We ran r²SCAN+rVV10 on the etch step (*Ge)2GeBr2 + Br(g) → (*Ge)GeBr3 + *Ge• (Br• breaking the Ge-Ge back bond; once the site has reacted with 1 Br2) on (2×1)-reconstructed Ge(100) carrying one Br on every dimer atom (in-plane supercell area: 1.28 nm2) (remark: includes the strain of a crowded layer; one ligand starts as a bridge to another atom; other bonds change too) and found that its d_Ge-Br (new bond, product) is 2.33 angstrom.